Simulation summary

When R8 germanium (+1.6% equibiaxial strain in (0001)) is calculated with MACE-MPA-0 (machine-learned potential), the E(ε) − E(0) is 3.249 meV/atom and the half-trace of the in-plane stress tensor (compression negative) is 1.448 GPa.
We ran GGA-PBE on hcp Ru (P63/mmc) (at 2.5 GPa) and found that its N(E) within ~0.2 eV of E_F is 0.834 states/eV per atom and its average electron speed at the Fermi level is 6.339 10⁵ m/s.
When AlGaN3Sc (I4mm) (fixed ScInAlN3 cell) is calculated with GGA-PBEsol (remark: doubtful), the hole effective mass (harmonic mean over directions) is 0.299 m_0.
When Cu2HgNi (P4/mmm) is calculated with DFT-LDA, the formation energy is 0.1 eV atom⁻¹.
When a 2D slab of CGe2O2 (-3% in-plane biaxial strain) is calculated with GGA-PBEsol, the lowest zone-center optical phonon frequency (negative if imaginary) is 158.0 1/cm.
We ran GGA-PBE on GaInO3 (R32) (under +3% shear between [0001] and [1-100]) and found that its mean NN distance is 2.041 Å, its shortest bond length from Ga to its first coordination sphere is 1.987 Å and its longest Ga–neighbour distance in the first coordination sphere is 2.137 Å.
When Tl6SiGeF14 (Cmmm) (+2.4% biaxial strain in the (100) plane) is calculated with HSE06@PBE, the calculated bandgap is 4.7 eV.
When Cu3MoTi2 (P3m1) is calculated with EAM (force field) (remark: doubtful: it relaxed to a cell whose proportions differ from the given one's by over 8%), the C44 is 33.96 GPa.
We ran GGA-PBE on ordered W0.375Mo0.625N (P3m1) and found that its volume is 10 Å³ per atom.
When MnFePtNi (Pmm2) is calculated with RPBE (remark: doubtful), the calculated bandgap is 0.0 eV.
When PtSiV (F-43m) (fixed VCoSi cell) is calculated with GGA-PBE, the N(E) within ~0.2 eV of E_F is 0.716 states/eV per atom, the average electron speed at the Fermi level is 2.425 10⁵ m/s, the near-E_F spin polarization is 45.46 % and the largest single-site spin moment (m_max) is 0.666 Bohr magnetons.
We ran r²SCAN on a sheet of InGaS2 (on the lattice of InGaSe2) and found that its mean NN distance is 2.483 Å, its z_max − z_min of the atomic positions is 4.727 Å and its average S-site bond length (3 nearest neighbors) is 2.483 Å.